First-principles data

According to HSE06 on r2SCAN geometries, an O atom (bonded to 2 In and 2 Zn at 1.99 to 2.16 Å) in low-density a-InGaZnO<sub>4</sub> (ρ = 5.24 g/cm³) (defect-free, melt-quenched sample 2) (remark: such values missed their lab check; a learned potential made the glass) has a ¹⁷O quadrupole coupling C_Q (eQV_zz/h) of -2.75 MHz.